formula & case & functional & remark & result \\
\hline
chlorine-terminated Si(001)-2×1 surface & reaction SiH2(g) + Cl* → SiH2Cl* (insertion in a surface bond) at a surface Si atom, 2.36 nm² cell & r2SCAN+rVV10 & a structure isn't fully relaxed & zero-point correction to the reaction energy (from the separated reactants to the product) 0.18 eV \\
hydrogenated amorphous silicon carbonitride (SiCN:H) with 39% H (modelled as Si36N22C28H54) & reaction Si-N + NH3 → Si-NH2 + H-N of one molecule with one Si-N bond, at one 1.72 Å bond picked as typical, with the attacked Si bonded to 3 N and 1 C, and the leaving N to 1 H and 2 Si at angles of 118° and 128° to the bond & r2SCAN+rVV10 & the glass is a bond-switching model; other bonds change too & zero-point correction to the reaction energy (from the free gas and the empty glass) 0.13 eV \\
a-Si3N4 slab carrying 4.3 F and 4.3 NH per nm² of surface & etch step (*N)3SiF + HF(g) → (*N)2SiF2 + *NH (HF breaking the Si-N back bond), at the Si that starts bonded to F at 1.58, N at 1.73, N at 1.77 and N at 1.80 Å, whose 1.80 Å bond breaks, 1.16 nm² cell & r2SCAN+rVV10 & its edge-sharing tetrahedra may be unusually reactive; one patch of a glass that a learned potential made; one site of one small amorphous model; the surface is metastable, as it has a lower form & zero-point correction to the reaction energy (from the separated reactants to the product) 0.14 eV \\
OH-terminated α-cristobalite SiO2(101), 4.9 single SiOH/nm² & reaction O-SiH(NMe2)2* → O-SiH(NMeCH2)* + HNMe2 (hydrogen transfer between ligands; following O-H* + SiH(NMe2)3 → O-SiH(NMe2)2* + HNMe2; the grafted Si is bonded to one O of the surface), 1.63 nm² cell & r2SCAN+rVV10 & other bonds change too & zero-point correction to the reaction energy (to the separated products) -0.08 eV \\
(100)-(2×1) Si0.5Ge0.5 with one H on each dimer atom & etch step (*Si)2(*SiH)GeH + H2O2(g) → (*Si)2GeH(OH) + *SiH(OH) (H2O2 breaking the Ge-Si dimer bond), at a site where one Ge atom starts bonded to H at 1.54, Si at 2.40, Si at 2.41, Si at 2.44 Å, 1.22 nm² cell & r2SCAN+rVV10 & one random arrangement of the alloy & zero-point correction to the reaction energy (from the separated reactants to the product) 0.06 eV \\
amorphous-phase Y2Si2O7 & reaction Y-O + HF → Y-F + H-O of one molecule with one Y-O bond, at one 2.26 Å bond picked for a low transition state and for a low product, with the attacked Y bonded to 8 O, and the leaving O to 1 Si and 2 Y at angles of 98° and 141° to the bond & r2SCAN+rVV10 & a learned potential made the glass; other bonds change too; the molecule falls apart with no barrier; the attacked bond doesn't fully break & zero-point correction to the reaction energy (from the free gas and the empty glass) 0.10 eV \\
fluorinated anatase TiO2(001), with 4.7 terminal F per nm² & etch step *TiF + *O + HF(g) + H2O(g) → *TiF-F + *O-H + H2O(g) (HF splitting its H-F bond over TiF and O, with H2O as the proton's relay), 1.28 nm² cell & r2SCAN+rVV10 & - & zero-point correction to the reaction energy (from the separated reactants to the separated products) 0.07 eV \\
F-terminated m-HfO2(-111) (18.3 F nm⁻²) & ligand transfer F* + BCl3 → Cl* + BFCl2, which hands Cl to a top Hf atom (originally bonded to 5 F and 3 O), 1.31 nm² cell & r2SCAN+rVV10 & a surface atom is also pulled from its site; the product has a lower form; the starting site has a lower form; the surface is metastable, as it has a lower form & zero-point correction to the reaction energy (from the separated reactants to the separated products) 0.01 eV \\
RuAl(110) with 1.0 F per nm² on its terrace & etch step *AlF + *F → AlF2(g) (the Al is an adatom, and takes F from the terrace), 1.00 nm² cell & r2SCAN+rVV10 & r2SCAN+rVV10's magnetism here may be an artefact; the open-shell product is less sure & zero-point correction to the reaction energy (to the separated products) -0.04 eV \\
fluorinated α-Al2O3(1-102), with 8.2 terminal F and 8.2 bridging F per nm² & etch step *AlF3 + HF(g) → *AlF3-F + H (on 1 O) (HF splitting its H-F bond), 1.22 nm² cell & r2SCAN+rVV10 & a surface atom is also pulled from its site; other bonds change too; the product isn't quite the equation's; the surface is metastable, as it has a lower form & zero-point correction to the reaction energy (from the separated reactants to the product) 0.12 eV \\
otherwise clean 2×1 Si0.75Ge0.25(001) & reaction Cl* + H* → HCl(g) (recombinative desorption) at the two atoms of one dimer (Si-Cl and Si-H), 2.41 nm² cell & r2SCAN+rVV10 & one random arrangement of the alloy; the surface rearranged as it relaxed & zero-point correction to the reaction energy (to the separated products) -0.08 eV \\
a-SiBCN containing 8 at.% H (Si28B24N54C8H10 cell) & reaction Si-C + HF → Si-F + H-C of one molecule with one Si-C bond, at one 1.98 Å bond picked for a low transition state, with the attacked Si bonded to 3 N and 1 C, and the leaving C to 1 B and 3 Si at angles of 97°, 102° and 136° to the bond & r2SCAN+rVV10 & the glass is a bond-switching model; other bonds change too; this glass's gap and easiest reactions may be those of defects; the molecule splits at another bond first & zero-point correction to the reaction energy (from the free gas and the empty glass) 0.16 eV \\
H-precovered 4H-SiC(0001) surface with bilayer steps, bare only where the reaction needs open sites & reaction SiCl2(g) → SiCl2* (addition to dangling bonds; the Si atom bridges the two sites) at an atom of a step's edge and a top atom bonded to it (bare C and bare Si), 2.62 nm² cell & r2SCAN+rVV10 & - & zero-point correction to the reaction energy (from the separated reactants to the product) 0.07 eV \\
bare wurtzite ZnO(10-10) & etch step *Zn + *OH + HF(g) → *Zn-F + H2O(g) (HF turning OH into H2O; once the site has reacted with 1 HF), 1.34 nm² cell & r2SCAN+rVV10 & - & zero-point correction to the reaction energy (from the separated reactants to the separated products) 0.00 eV \\
amorphous-phase Si2N2O & reaction Si-O + HBr → Si-Br + H-O of one molecule with one Si-O bond, at one 1.63 Å bond picked for a low transition state and for a low product, with the attacked Si bonded to 3 O and 1 N, and the leaving O to 2 Si at an angle of 120° to the bond & r2SCAN+rVV10 & a learned potential made the glass; the attacked bond doesn't fully break & zero-point correction to the reaction energy (from the free gas and the empty glass) 0.16 eV \\
otherwise clean (10-10)-oriented GaN surface & reaction CH3* + H* → CH2* + H2(g) (elimination from an adsorbed fragment; the group's H leaves with the other site's H) at two bonded surface atoms (Ga-CH3 and N-H), 1.32 nm² cell & r2SCAN+rVV10 & other bonds change too & zero-point correction to the reaction energy (to the separated products) -0.29 eV \\
hydrogenated amorphous silicon, with 10% H (modelled as H12Si108) & reaction Si-Si + HF → Si-F + H-Si of one molecule with one Si-Si bond, at one 2.36 Å bond picked as typical, with the attacked Si bonded to 4 Si, and the leaving Si to 4 Si at angles of 88°, 102° and 111° to the bond & r2SCAN+rVV10 & a learned potential made the glass; other bonds change too; some cells of the glass have a lower form & zero-point correction to the reaction energy (from the free gas and the empty glass) -0.01 eV \\
(110) surface of molybdenum carrying 0.9 Br per nm² on the terrace & etch step *MoBr2 + *Br → MoBr3(g) (the Mo is an adatom, and takes Br from the terrace), 1.12 nm² cell & r2SCAN+rVV10 & other bonds change too; the open-shell product is less sure & zero-point correction to the reaction energy (to the separated products) -0.03 eV \\
α-AlF3(01-12) with one extra AlF3 formula unit & ligand transfer F* + Si(CH3)4 → CH3* + SiF(CH3)3, which hands CH3 to the added Al atom (originally bonded to 5 F), 1.92 nm² cell & r2SCAN+rVV10 & the product has a lower form & zero-point correction to the reaction energy (from the separated reactants to the separated products) -0.04 eV \\
otherwise H-covered Ge(001)-2×1 & reaction SiH2* → Si* + H2(g) (elimination from an adsorbed fragment; the group's H leaves with one of its own H atoms) bridging the two atoms of one dimer (Ge and Ge), 2.56 nm² cell & r2SCAN+rVV10 & - & zero-point correction to the reaction energy (to the separated products) -0.15 eV \\
Ru(0001), with a quarter layer of O in hcp hollows (2×2) & etch step *Ru + *OH + HBr(g) → *Ru-Br + H2O(g) (HBr turning OH into H2O; once the site has reacted with 1 HBr), 1.01 nm² cell & r2SCAN+rVV10 & other bonds change too; the reference surface relaxed to a lower form & zero-point correction to the reaction energy (from the separated reactants to the separated products) 0.09 eV \\
amorphous-phase Y2O3 & reaction Y-O + HF → Y-F + H-O of one molecule with one Y-O bond, at one 2.19 Å bond picked as typical, with the attacked Y bonded to 6 O, and the leaving O to 4 Y at angles of 107°, 110° and 133° to the bond & r2SCAN+rVV10 & a learned potential made the glass; other bonds change too; the molecule falls apart with no barrier; the attacked bond doesn't fully break & zero-point correction to the reaction energy (from the free gas and the empty glass) 0.08 eV \\
amorphous-phase CaMgSi2O6 & reaction Si-O + H2O → Si-OH + H-O of one molecule with one Si-O bond, at one 1.61 Å bond picked for a low transition state, with the attacked Si bonded to 4 O, and the leaving O to 1 Si and 3 Ca at angles of 94°, 105° and 136° to the bond & r2SCAN+rVV10 & a learned potential made the glass; other bonds change too; the attacked bond doesn't fully break & zero-point correction to the reaction energy (from the free gas and the empty glass) 0.14 eV \\
BPSG (Si28B6P4O75 model, Si:B:P = 14:3:2) & reaction P-O + H2 → P-H + H-O of one molecule with one P-O bond, at one 1.56 Å bond picked for a low transition state, with the attacked P bonded to 4 O, and the leaving O to 1 P and 1 Si at an angle of 152° to the bond & r2SCAN+rVV10 & the glass is a bond-switching model; other bonds change too & zero-point correction to the reaction energy (from the free gas and the empty glass) 0.28 eV \\
(0001) surface of cobalt carrying 4.8 F per nm² on the terrace & etch step *CoF + *F → CoF2(g) (the Co is an adatom, and takes F from the terrace), 0.84 nm² cell & r2SCAN+rVV10 & the initial surface has a lower form; the open-shell product is less sure & zero-point correction to the reaction energy (to the separated products) -0.01 eV \\